First-principles data

| compound | system | functional | remark | result |
|---|---|---|---|---|
| O vacancy near the o-HfO2(100)/a-Al2O3 interface | z = 0.1 Å into a-Al2O3 (z = 0 at interface 2), bonding neighbors: 2 Al, 2 Hf | HSE06 | one site in one model; a metastable level; a lower structure may be missing; this method missed its lab check | ε(+2/+1) − E_VBM (orthorhombic HfO2) 4.40 eV; (+2/+1) thermodynamic charge transition level referenced to the conduction-band minimum of orthorhombic HfO2, positive downward 1.63 eV; (+2/+1) charge transition level above the VBM of amorphous Al2O3 3.91 eV; trap level (+2/+1) below E_C of a-Al2O3 1.53 eV |
| an O vacancy with added H near the interface of orthorhombic HfO2(100) on amorphous SiO2 | 0.3 Å into the orthorhombic HfO2 from interface 1 | HSE06 | one site in one model; the passivant doesn't stay bonded at the defect; its depth differs with its charge; this method missed its lab check | ε(+3/+1) − E_VBM (orthorhombic HfO2) 3.42 eV |